DFT results

formula; space group; method; result
Ga₄PdSr; Pmma; r2SCAN; "mean Bader basin volume V_Bader of Sr 19.6 Å³; mean Bader basin volume V_Bader of Pd 20.5 Å³; mean Bader basin volume V_Bader of Ga 20.2 Å³"
BiCu₆S₆; Cm; r2SCAN; "mean Bader basin volume V_Bader of Bi 20.6 Å³; mean Bader basin volume V_Bader of Cu 13.3 Å³; mean Bader basin volume V_Bader of S 23.3 Å³"
Ca4ZnAl; P4/mmm; r2SCAN; "mean Bader basin volume V_Bader of Ca 19.8 Å³; mean Bader basin volume V_Bader of Zn 53.9 Å³; mean Bader basin volume V_Bader of Al 51.2 Å³"
ordered Hf₀.₇₅Zr₀.₂₅Al₂; P3m1; r2SCAN; "mean Bader basin volume V_Bader of Hf 17.7 Å³; mean Bader basin volume V_Bader of Zr 16.9 Å³; mean Bader basin volume V_Bader of Al 17.1 Å³"
MnMoTeO6; P21212; r2SCAN+U+rVV10; "mean Bader basin volume V_Bader of Mn 10.0 Å³; mean Bader basin volume V_Bader of Mo 10.1 Å³; mean Bader basin volume V_Bader of Te 15.4 Å³; mean Bader basin volume V_Bader of O 14.0 Å³"
PbS; P63mc; r2SCAN+rVV10; "mean Bader basin volume V_Bader of Pb 24.9 Å³; mean Bader basin volume V_Bader of S 29.1 Å³"
potassium plumbite; P1̄; r2SCAN; "mean Bader basin volume V_Bader of K 21.3 Å³; mean Bader basin volume V_Bader of Pb 33.9 Å³; mean Bader basin volume V_Bader of O 18.0 Å³"
Sr2MgZn7; P-4m2; r2SCAN; "mean Bader basin volume V_Bader of Sr 19.7 Å³; mean Bader basin volume V_Bader of Mg 8.8 Å³; mean Bader basin volume V_Bader of Zn 23.0 Å³"
Au₃Cs₂Tl; Pmma; r2SCAN; "mean Bader basin volume V_Bader of Cs 34.5 Å³; mean Bader basin volume V_Bader of Au 28.9 Å³; mean Bader basin volume V_Bader of Tl 34.7 Å³"
AlGaNi₂Rh₂Ti₂; P4̄m2; r2SCAN; "mean Bader basin volume V_Bader of Ti 9.3 Å³; mean Bader basin volume V_Bader of Ni 14.0 Å³; mean Bader basin volume V_Bader of Rh 19.9 Å³; mean Bader basin volume V_Bader of Ga 13.0 Å³; mean Bader basin volume V_Bader of Al 7.0 Å³"
ZrNi4Ag; F-43m; r2SCAN; "mean Bader basin volume V_Bader of Zr 12.8 Å³; mean Bader basin volume V_Bader of Ni 12.2 Å³; mean Bader basin volume V_Bader of Ag 16.4 Å³"
Pd2Hg5; P4/mbm; r2SCAN; "mean Bader basin volume V_Bader of Pd 17.3 Å³; mean Bader basin volume V_Bader of Hg 21.5 Å³"
Br₄ClCs₈H₃; R3̄m; r2SCAN+rVV10; "mean Bader basin volume V_Bader of Cs 41.9 Å³; mean Bader basin volume V_Bader of H 23.9 Å³; mean Bader basin volume V_Bader of Br 47.5 Å³; mean Bader basin volume V_Bader of Cl 37.6 Å³"
MgZnInBr5; C2/c; r2SCAN+rVV10; "mean Bader basin volume V_Bader of Mg 6.0 Å³; mean Bader basin volume V_Bader of Zn 13.7 Å³; mean Bader basin volume V_Bader of In 30.9 Å³; mean Bader basin volume V_Bader of Br 37.2 Å³"
Cl₂O₈Pr₂Ti₃; Pbcn; r2SCAN; "mean Bader basin volume V_Bader of Pr 17.3 Å³; mean Bader basin volume V_Bader of Ti 7.0 Å³; mean Bader basin volume V_Bader of O 13.9 Å³; mean Bader basin volume V_Bader of Cl 26.0 Å³"
Yb2Te2S2O13; P-1; r2SCAN; "mean Bader basin volume V_Bader of Yb 12.4 Å³; mean Bader basin volume V_Bader of Te 19.4 Å³; mean Bader basin volume V_Bader of S 3.4 Å³; mean Bader basin volume V_Bader of O 15.9 Å³"